Calculated properties

C7H3F2N in P21/m, no. 11, at 1.5 GPa; r2SCAN+D3(BJ)-ATM; electron effective mass 2.16 m₀